DFT-PBEsol run on perovskite cell of 8 SrTiO3 units with 4 of its strontium atoms replaced by calcium, 1 SQS cell, (110) film, biax. strain +2%, sp. gr. P1, a_pc ≤ b_pc (remark: not checked against measurements; the perovskite cell's tilts and polarity may come from its cation order; for one orientation of the dopants; omits the quantum motion that keeps real SrTiO3 non-polar; includes local shifts around the defects) finished: mean polar off-centring of titanium along the a axis = 0.044 Å, mean Ti polar displacement along the b axis = 0.166 Å, average polar shift of Ti in the c direction = 0.083 Å
r2SCAN+rVV10 run on perovskite cell of 8 BaTiO3 units with 7 of its titanium atoms replaced by zirconium, one special quasirandom structure, stress-free, space group P1, pseudo-cubic axes ordered a ≤ b ≤ c (remark: not checked against measurements; functionals disagree on whether it's polar; its symmetry isn't settled; includes local shifts around the defects) finished: mean polar off-centring of titanium along the a axis = 0.040 Å, mean Ti polar displacement along the b axis = 0.039 Å, average polar shift of Ti in the c direction = 0.040 Å